Simulation summary

Task: estimate the HSE06 result for iron substituting for gallium neighboring boron substituting for gallium in wurtzite gallium nitride (charge +1, spin 3, about C1 symmetry, nucleus: Ga with 4 N at 1.95 to 1.96 Å, 3.23 Å from the atom with the most spin) (remark: a state with opposed spins is lower; not HSE06's ground state; the isotropic part lacks core polarization).
Answer: isotropic hf interaction constant a of ⁶⁹Ga 5.59 MHz and axial hyperfine coupling constant b of ⁶⁹Ga (with A∥ = a + 2b) 0.84 MHz

Q: What does r2SCAN on HSE06 geometries give for tungsten substituting for gallium in β-gallium oxide (space group C2/m) (charge +1, spin 1, on the Ga site with 6 O at a mean 2.00 Å, about C1 symmetry, nucleus: Ga with 4 O at 1.83 to 1.85 Å, 3.38 Å from the atom with the most spin) (remark: the isotropic part lacks core polarization; in a test radical the isotropic part was over 25% off the all-electron value)?
A: The isotropic hf interaction constant a of ⁶⁹Ga is 44.3 MHz and the axial hyperfine coupling constant b of ⁶⁹Ga (with A∥ = a + 2b) is 1.45 MHz.